First-principles data

Calculations on tetragonal NiAgRu2 (space group I4/mmm) with PET-OMat-S (machine-learned potential) yield a lowest optical phonon at the zone centre (negative if imaginary) of 102.2 cm⁻¹.

Measurements on unstrained CdTe (zincblende, F-43m) find an electron mass of 0.0963 m_e (band edge). With r2SCAN, we obtain for sphalerite-type cadmium(II) telluride (under biaxial strain of +2.4% in the (001) plane) a mean electron mass of 0.09 electron masses.